| compound | space group | case | method | Hill shear modulus [GPa] | VRH Young's modulus [GPa] | ν (Hill average) |
|---|---|---|---|---|---|---|
| C6Br6 | P21/c | on the lattice of C6Cl6 | PET-MAD-S 1.6+D3(BJ) (machine-learned potential) | 14.90 | 39.16 | 0.314 |